Ba2Mg2AsPO in Cmcm | DFT-LDA (remark: doubtful: it includes the strain energy of another functional's geometry) | mixing energy relative to Ba2Mg2As2O and Ba2Mg2P2O in the I4/mmm structure 3.047 meV atom⁻¹